| Formula | Case | Functional | Remark | Result |
|---|---|---|---|---|
| N-decorated O vacancy near the interface of amorphous Al₂O₃ on amorphous InGaZnO₄ | 0.4 Å deep in a-Al₂O₃, measured from interface 2 | HSE | one site in one model; not checked against measurements | binding energy (positive if bound) relative to a free N atom (charge 0 before and after) 4.56 eV |
| an O vacancy with added N near the interface of amorphous HfO2 on amorphous In2O3 | 1.0 Å into the amorphous HfO2 from interface 1 | r²SCAN | one site in one model; a lower structure may be missing; not checked against measurements | binding energy (positive if bound) relative to a free N atom (Fermi level at the CBM of amorphous In2O3) 2.95 eV |
| defect complex of an oxygen vacancy and an added nitrogen atom near the a-SiO₂/a-InGaZnO₄ heterointerface (model 2) | 6.6 Å deep in a-InGaZnO₄, measured from interface 1 | HISS | one site in one model; a nearby site is lower; a lower state of another sort isn't counted; a lower structure may be missing; includes a wider rearrangement of the stack; an unsure charge correction; not checked against measurements | binding energy (positive if bound) relative to a free N atom (Fermi level at the VBM of amorphous InGaZnO4) 8.79 eV; binding energy (positive if bound) relative to a free N atom (Fermi level at mid-gap of amorphous InGaZnO4) 5.24 eV |
| near-interfacial (V_O + N) defect in the a-Al₂O₃/bixbyite In₂O₃(001) heterostructure | 1.9 Å deep in a-Al₂O₃, measured from interface 1 | HISS | one site in one model; includes a wider rearrangement of the stack; a lower structure may be missing; not checked against measurements | binding energy (positive if bound) relative to a free N atom (charge +2 before and after) 0.73 eV; binding energy (positive if bound) relative to a free N atom (Fermi level at the VBM of bixbyite In2O3) 2.26 eV; binding energy (positive if bound) relative to a free N atom (Fermi level at mid-gap of bixbyite In2O3) 0.73 eV; binding energy (positive if bound) relative to a free N atom (Fermi level at the CBM of bixbyite In2O3) 2.79 eV |
| an O vacancy with added N near the interface of amorphous HfO2 on amorphous InGa3Zn2O8 | 1.0 Å into the amorphous HfO2 from interface 1 | HSE | one site in one model; includes a wider rearrangement of the stack; a lower structure may be missing; not checked against measurements | binding energy (positive if bound) relative to a free N atom (charge +2 before and after) 1.72 eV; binding energy (positive if bound) relative to a free N atom (Fermi level at the VBM of amorphous InGa3Zn2O8) 6.64 eV; binding energy (positive if bound) relative to a free N atom (Fermi level at mid-gap of amorphous InGa3Zn2O8) 3.78 eV; binding energy (positive if bound) relative to a free N atom (Fermi level at the CBM of amorphous InGa3Zn2O8) 3.29 eV |
| N-decorated O vacancy near the interface of amorphous HfO₂ on amorphous InGaZn₄O₇ | 1.8 Å deep in a-InGaZn₄O₇, measured from interface 1 | r²SCAN | one site in one model; a lower structure may be missing; not checked against measurements | binding energy (positive if bound) relative to a free N atom (Fermi level at the CBM of amorphous InGaZn4O7) 2.35 eV |
| N-decorated O vacancy near the interface of amorphous HfO₂ on amorphous In₃GaZn₂O₈ | 6.4 Å deep in a-In₃GaZn₂O₈, measured from interface 1 | r²SCAN | one site in one model; a lower structure may be missing; not checked against measurements | binding energy (positive if bound) relative to a free N atom (Fermi level at the CBM of amorphous In3GaZn2O8) 2.51 eV |
| N-decorated O vacancy near the interface of amorphous Al₂O₃ on amorphous InGaZn₄O₇ | 0.2 Å deep in a-InGaZn₄O₇, measured from interface 2 | HISS | one site in one model; not checked against measurements | binding energy (positive if bound) relative to a free N atom (charge +1 before and after) 2.93 eV; binding energy (positive if bound) relative to a free N atom (charge 0 before and after) 3.89 eV; binding energy (positive if bound) relative to a free N atom (Fermi level at the CBM of amorphous InGaZn4O7) 4.93 eV |